Within r2SCAN+rVV10, Pm-3m ZrRu(100) on Pca21 HfO2(100) is found to have a shortest interatomic distance across the interface of 2.11 angstrom and an interface dipole (ID) of 0.39 eV.

Within r2SCAN+rVV10, Im-3m Fe(110) on P41212 SiO2(100) is found to have a shortest interatomic distance across the interface of 2.02 angstrom.

CsCl-type HoMg(100) on top of tetragonal BaO₂(001) was studied in r2SCAN+rVV10, where its shortest interatomic distance across the interface equals 2.18 angstrom and its interface dipole (ID) equals 1.85 eV.

P-Ti₃AlC(110) on top of tetragonal CdSiAs₂(101) was studied in r2SCAN+rVV10, where its shortest interatomic distance across the interface equals 2.51 angstrom and its interface dipole (ID) equals -1.13 eV.